compound	space group	case	method	remark	surface energy [J/m²]
SrBiAs	Cmcm	(001) surface, 8.7 Å film	HSE12	doubtful: it includes the strain energy of another functional's geometry	0.3
hexagonal WN$_2$ (11$\bar{2}$0) surface	#181	d$_{slab}$ = 6.8 Å	LDA	doubtful: it includes the strain energy of another functional's geometry	2.8
Mg2Pb2SnS5	R-3m	(11-20) surface, 3.9 Å film	PBEsol	-	0.3
monoclinic Ag$_2$Cr$_2$SiS$_6$ (010) surface	#12	d$_{slab}$ = 15.4 Å	PET-OMat-S (machine-learned potential)	not the ground state	0.6
tetragonal TiTa$_2$Si$_2$ (100) surface	#127	d$_{slab}$ = 6.6 Å	optB88-vdW	doubtful: it includes the strain energy of another functional's geometry	2.9
monoclinic Cu$_7$Al$_3$ (100) surface	#12	d$_{slab}$ = 12.8 Å	HISS	doubtful: it includes the strain energy of another functional's geometry	1.7
monoclinic Y$_2$ZnSn (010) surface	#11	d$_{slab}$ = 4.2 Å	HSE06	doubtful: it includes the strain energy of another functional's geometry	1.2
tetragonal Mg$_2$LaPd$_2$ (100) surface	#139	d$_{slab}$ = 8.2 Å	HSE06	doubtful: it includes the strain energy of another functional's geometry	1.0
tetragonal Ti$_4$CoAg (110) surface	#123	d$_{slab}$ = 8.3 Å	PBEsol	-	2.1
rhombohedral ordered Cd$_{0.5}$Hg$_{0.5}$S (11$\bar{2}$0) surface	#160	d$_{slab}$ = 8.3 Å	r2SCAN	-	0.3
hexagonal YScPd (10$\bar{1}$0) surface	#189	d$_{slab}$ = 6.1 Å	r2SCAN	-	1.3
monoclinic Ir$_3$Cu$_4$Al$_3$ (100) surface	#10	d$_{slab}$ = 5.6 Å	r2SCAN	-	2.0
cubic TiNbVIr (110) surface	#216	d$_{slab}$ = 10.9 Å	SOGGA	doubtful: it includes the strain energy of another functional's geometry	2.9
monoclinic Mn$_3$Ga$_2$Al$_2$ (100) surface	#12	d$_{slab}$ = 4.0 Å	r2SCAN	-	1.5
trigonal YAgSe$_2$ (11$\bar{2}$0) surface	#164	d$_{slab}$ = 4.0 Å	PBEsol	-	0.5
hexagonal LiBa$_2$CuP$_2$ (11$\bar{2}$0) surface	#187	d$_{slab}$ = 10.7 Å	HSE06	-	0.7